Calculated properties

[Ga(HP2O7)(OH)(H2O)3]⁻ in aqueous solution, octahedral, singlet, ligand bound by 2 phosphoryl O, protonated at phosphoryl O; ligand, in any protonation state: pyrophosphate
functional: ωB97M-V/SMD//B3LYP-D4 with no outer waters
IAO partial charge of Ga: 1.29 e
HP2O7 ligand group charge from intrinsic atomic orbital analysis: -2.35 e
average IAO charge per water ligand: 0.18 e
hydroxide ligand IAO charge: -0.49 e
net atomic charge of the most positive H from IAO population analysis: 0.445 e

reaction BBr2(SH)(g) + e⁻ → BBr(SH)⁻(g) + Br(g)
functional: CCSD(T)//ωB97X-D3(BJ)
remark: not checked against measurements
thermochemical threshold E_th(0 K): 2.83 eV

monoclinic HfO2, space group P21/c, doped with indium (18.8% of cation sites) and containing 4.69% compensating oxygen vacancies, σ = 0, single SQS configuration, Hf26In6O61
functional: r2SCAN+rVV10
remark: not checked against measurements
ε_∞ (mean): 4.44

reaction Rh(cod)(Cp)* + O* → Rh(cyclo[CCH2CH2CHCHCH2CH2CH])(Cp)* + OH* on Rh(211), cod: 1,5-cyclooctadiene
functional: harmonic transition-state theory on r2SCAN+rVV10//rev-vdW-DF2
remark: the same calculation in rev-vdW-DF2 missed its lab check on barriers; the slab's lower magnetic state isn't used
log10 k_fwd (s⁻¹ per site, unit coverages) at 200 °C: 7.2
log10 k_fwd (s⁻¹ per site, unit coverages) at 300 °C: 8.1
log10 k_fwd (s⁻¹ per site, unit coverages) at 400 °C: 8.8
log10 k_b (s⁻¹ per site, unit coverages) at 300 °C: -8.3

initially bare Cu(111), after adsorbing 13.7 I per nm², 0.66 nm² cell
functional: r2SCAN+rVV10
remark: a rebuilt layer, which a real surface needn't reach; r2SCAN+rVV10's magnetism here may be an artefact
back bonds broken per computational cell: 23

Si(001)-(2×1):H, reaction GeCl2(g) + H* → GeHCl2* (insertion in a surface bond) at a surface Ge atom next to Ge, simulation box cross-sectional area: 2.36 nm2
functional: r2SCAN+rVV10
remark: its k-points omit Γ, so the gap may be too wide
computed band gap of the thin slab before the reaction step (surface states included): 1.99 eV
computed gap between the highest occupied and lowest unoccupied levels of the thin slab at the transition state (surface states included): 1.42 eV
computed E_LUMO − E_HOMO of the thin slab with the products on the surface (surface states counted): 1.99 eV

R-type WS2 homobilayer switching from AbA BcB to AbA CaC stacking by interlayer sliding, stacking order: bottom → top, anions: uppercase
functional: optB86b-vdW
remark: not checked against measurements
lattice constant a (taken from the isolated layer and kept fixed): 3.168 angstrom
change in the vacuum-to-vacuum electric potential difference, top minus bottom: 114.4 mV
switchable 2D polarization (half the absolute change in out-of-plane dipole moment per unit area): 0.506 pC/m
single-layer 2D elastic constant C11: 151.2 N/m
single-layer 2D elastic constant C12: 31.5 N/m

t-zirconia, Mo dopant on a Zr site
functional: r2SCAN with HSE06 band edges
remark: such peaks were too low in GaN
luminescence peak if a centre of charge +1 captures a hole radiatively: 1.95 eV

am-InGaZnO4, O atom (bonded to 1 In, 1 Ga and 2 Zn; 3.82 Å from the defect) at interstitial H (charge +1; as a hydroxyl; nearest metals Zn at 2.5 Å, Ga at 2.5 Å, In at 2.6 Å, Zn at 2.6 Å and In at 2.9 Å)
functional: r2SCAN
remark: such values missed their lab check; a learned potential made the glass; includes a lasting rearrangement of the glass
C_Q (e²qQ/h) of ¹⁷O: 4.34 MHz
quadrupolar asymmetry: 0.71

gaseous MoFCl3⁻, quartet, anion of: trichlorofluoromolybdenum
functional: PBE0-D3(BJ)//ωB97X-D3(BJ)
remark: the doublet is spin-contaminated, so the true gap may differ much
electronic energy of the doublet relative to the quartet: 0.50 eV

aqueous cleavage of the Si-O bond of Si(CH2NH2)(OH)2-OSiH3 (a cluster model of a low-k film or a silane's monolayer) by HF with H3O⁺, associative reaction path, 1 M etchant as a preformed complex, 3 added explicit waters
functional: LC-ωPBE-D3(BJ)/SMD//B3LYP-D4
remark: this method missed its lab check
ΔG of the reactant complex vs. separated reactants (25 °C): -63.6 kJ/mol
activation free energy from the separated reactants to the first transition state (Si–F bond formation) at 25 °C: -41.4 kJ/mol
ΔG of the first intermediate (adduct) vs. separated reactants at 25 °C: -56.5 kJ/mol
relative Gibbs energy of the adduct INT2 (25 °C, separated reactants as zero): -53.1 kJ/mol
relative Gibbs energy of TS3 (Si-O scission, 25 °C, separated reactants = 0): -50.2 kJ/mol
Gibbs free energy of the product complex relative to the separated reactants at 25 °C: -72.9 kJ/mol

α-cristobalite SiO2(101) slab terminated by 4.9 single Si–OH groups per nm² of surface, etch step (*O)2Si(OH)2 + H2O(g) → (*O)Si(OH)3 + *OH (H2O breaking the Si-O back bond; once the site has reacted with 1 H2O), simulation box with 1.63 nm² in-plane area
functional: r2SCAN+rVV10
dipole change Δμ per cell along the outward surface normal (adsorbed-product state minus starting surface): 0.38 e Å

clean (001) face of TiSi2 in the C54 structure, surface Ti atom (bonded to 8 Si, and to O of the adsorbate; level with the adsorbate-free surface's top heavy atom) beside intact adsorbed iPrOH, coverage = 0.64/nm2
functional: PBEsol ΔSCF on r2SCAN+rVV10 geometries
remark: its lab check passed, but had no case like this; the thin slab distorts; the surface is metastable, as it has a lower form
E_B(Ti 2p3/2) − E_B(substrate Ti 2p3/2): 0.67 eV

RP-phase Sr2TiO4, (001) film at -3% biaxial strain, space group Cmce
functional: PBEsol
remark: not checked against measurements
computed energy gap: 2.32 eV

single gas-phase pair of neutral Mo and Lu atoms, lowest state found, V(r)/(Z_1Z_2e²/4πε_0r)
functional: scalar-relativistic r2SCAN
remark: not checked against measurements
screening function Φ(R = 1.4 Å): 0.000935
screening function Φ(R = 1.5 Å): 0.000589
screening function Φ(R = 1.6 Å): 0.000360
screening function Φ(R = 1.8 Å): 0.000101
screening function Φ(R = 2 Å): -1.37e-05
screening function Φ(R = 2.2 Å): -5.8e-05

gaseous FeF(CO)4, name: tetracarbonylfluoroiron
functional: r2SCAN-D4//ωB97X-D3(BJ)
remark: not checked against measurements; the double hybrid and the other functionals disagree
adiabatic electron affinity EA_ad: 2.67 eV
anion vertical electron detachment energy (VEDE): 3.38 eV